Computed values

Compound; Space group; System; Theory; Remark; Result
TiNb2CN2; Imm2; (010) surface, 4.3 Å film; PBEsol; -; density of states within about 0.2 eV of the Fermi level 0.581 states/eV per atom
IrPtSi2; Pmc21; (010) surface, 18.2 Å film; LDA; -; density of states within about 0.2 eV of the Fermi level 0.184 states/eV per atom
TaAsCl; R3m; two-dimensional structure, number of layers: 3; LDA; -; density of states within about 0.2 eV of the Fermi level 0.516 states/eV per atom
NiFe; P-6m2; (11-20) slab, film thickness 6.2 Å; PBEsol; doubtful; "density of states within about 0.2 eV of the Fermi level 1.066 states/eV per atom; spin polarisation near the Fermi level -67.83 %"
ordered Hf0.5Ti0.5Si; P21/m; (010) slab, film thickness 7.4 Å; PBEsol; -; density of states within about 0.2 eV of the Fermi level 0.600 states/eV per atom
TiS2; P-3m1; sheet, 5 layers; PBEsol; -; density of states within about 0.2 eV of the Fermi level 0.187 states/eV per atom
B2 NiAl; Pm-3m; (110) slab, film thickness 12.1 Å; PBE; -; density of states within about 0.2 eV of the Fermi level 0.475 states/eV per atom
TaPbSe2; P-6m2; -; PW91; -; "density of states within about 0.2 eV of the Fermi level 0.406 states/eV per atom; mean Fermi velocity 5.205 10⁵ m/s"
PtNi3; C2/m; (100) surface, 8.5 Å film; PBE; -; "density of states within about 0.2 eV of the Fermi level 1.656 states/eV per atom; spin polarisation near the Fermi level -76.17 %; largest spin moment on one atom 0.806 μB"
PdAuSn2; -; (10-10)-oriented film, t ≈ 15 Å, outermost Sn atoms replaced with Sb; PBE; doubtful; density of states within about 0.2 eV of the Fermi level 0.508 states/eV per atom
Ir3Rh; C2/m; (010) slab, film thickness 4.1 Å; PBEsol; -; density of states within about 0.2 eV of the Fermi level 1.732 states/eV per atom
W; Im-3m; (110) slab, film thickness 9.0 Å; PBEsol; -; density of states within about 0.2 eV of the Fermi level 0.701 states/eV per atom
alpha-TiCl3; R-3; sheet, 2 layers; PBE; -; "density of states within about 0.2 eV of the Fermi level 0.677 states/eV per atom; spin polarisation near the Fermi level 100 %; largest spin moment on one atom 0.923 μB"
NbMnGe; P-62m; (10-10) slab, film thickness 11.0 Å; LDA; -; "density of states within about 0.2 eV of the Fermi level 0.892 states/eV per atom; spin polarisation near the Fermi level -0.82 %; largest spin moment on one atom 2.251 μB"
CdSnS3; R3m; -; PBE+D3; -; density of states within about 0.2 eV of the Fermi level 0.241 states/eV per atom
TaSnS3Se; Pm; two-dimensional structure, number of layers: 2; PBE+D3(BJ); -; density of states within about 0.2 eV of the Fermi level 0.389 states/eV per atom